amorphous InGaZnO4 of low density (5.24 g/cm³), Ga atom (neighbours O at 1.82, 1.85 and 1.93 Å; H at 1.55 Å; nearest metal In at 3.00 Å; 1.55 Å from the defect) at an O vacancy holding two H (charge 0; as two H on metals; the missing O was bonded to 2 Ga and 1 Zn; nearest metals Ga at 1.9 Å, Zn at 2.1 Å, Ga at 2.2 Å, In at 3.4 Å and Ga at 3.7 Å) / HSE06 ΔSCF on r2SCAN geometries (remark: not checked against measurements; a learned potential made the glass) / Ga 2p core-level binding energy shift relative to the Ga average in the defect-free film 0.24 eV
an N dangling bond (backed by three Ga) near the interface of Al2O3 on GaN(0001), 1.1 Å into the GaN from interface 2, the N face, (000-1), of GaN against Al2O3, total charge 0, reaction: N-H + H′2 → N-H′ + HH′ / HISS (remark: one path at one site in one model; not checked against measurements) / energy of the initial state with respect to a lone neutral passivated site and a free H2 molecule 1.33 eV / relative energy of the transition structure (zero: neutral passivated defect alone + gaseous H2) 3.40 eV / final-state energy minus the summed energies of the separate neutral passivated site and gas-phase H2 molecule 1.33 eV